crystal, case, theory, net unpaired spin on all carbon atoms combined [electrons], net unpaired spin on all phosphorus atoms combined [electrons], net unpaired spin on all silicon atoms combined [electrons]
4H-silicon carbide, "C monovacancy next to P substituting for C (VC–PC), 4H structure, complex on a C k-site and a second C k-site, net charge +2, spin state S = 1/2, approximate point group C1", r2SCAN on HSE06 geometries, 0.31, 0.01, 0.69